rubidium silver titanium selenide (Rb2Ag2TiSe4) [#21]; optB88-vdW; incompressibility 25 GPa
CdRb2F2Cl2 [#139]; AM05; incompressibility 26 GPa
Sn3PbSe2S2 [#65]; LDA; incompressibility 64 GPa
Au2PdIn [I4/mmm]; PET-OMat-S (machine-learned potential); incompressibility 119 GPa
cesium zinc fluoride (Cs2ZnF4) [#139]; PBEsol; incompressibility 36 GPa
indium chromium oxide (InCrO2) [#166]; PBEsol; incompressibility 135 GPa
Zn4Mg2S2Te3Se [#5]; PBEsol; incompressibility 54 GPa
intermetallic La2ScCu [#99]; PET-OMat-S (machine-learned potential); incompressibility 38 GPa
ordered Ba0.375Sr0.625Si2 [#6]; PBEsol; incompressibility 35 GPa
intermetallic Mg4CuGa [#97]; HSE03; incompressibility 50 GPa
GaVO4 [F-43m]; LDA+U; incompressibility 102 GPa
calcium zinc oxide (Ca2Zn3O5) [#160]; MACE-MPA-0 (machine-learned potential); incompressibility 94 GPa
Ca2N2S [C2/c]; HSE06; incompressibility 55 GPa
Cu2PSe4 [#121]; SevenNet-l3i5 (machine-learned potential); incompressibility 34 GPa
ordered CdS0.6Se0.2Te0.2 [#160]; PBEsol; incompressibility 54 GPa
intermetallic ZrPdAuSn [#216]; HSE12s; incompressibility 144 GPa
Th3Te3H3IBr2 [#8]; rVV10; incompressibility 32 GPa
copper tin antimonide (CuSnSb) [#156]; r2SCAN; incompressibility 28 GPa
InMgNO [#26]; SevenNet-l3i5 (machine-learned potential); incompressibility 102 GPa
silver copper gallium selenide (AgCuGa2Se4) [#121]; PBEsol; incompressibility 65 GPa
cesium scandium bismuth hydride (CsScBiH) [#156]; PET-MAD-S 1.6 (machine-learned potential); incompressibility 21 GPa
Zr2SiN [#166]; PBEsol; incompressibility 167 GPa
Ge3Bi2S6 [#160]; rVV10; incompressibility 34 GPa
intermetallic MoCu3Al2 [#123]; HSE06; incompressibility 153 GPa